First-principles data

(11-20) rhombohedral Y4CuZn2Ga surface (space group No. 166), 7.4 Å slab | HSE06 (remark: doubtful: it includes the strain energy of another functional's geometry) | surface energy σ 1.1 J/m2
rhombohedral WMoSi3C5 (space group No. 160), Ge incorporated on the C sublattice (next to 1 Mo and 3 Si), 1-in-20 replacement | PBEsol | energy of substitution 2.5 eV
(110) tetragonal Fe2Al surface (space group No. 141), 6.3 Å slab | PBEsol | magnetic moment per atom 1.4 Bohr magnetons per atom
orthorhombic PdPtSi2 (space group No. 31) | WC | theoretical band gap 0.0 eV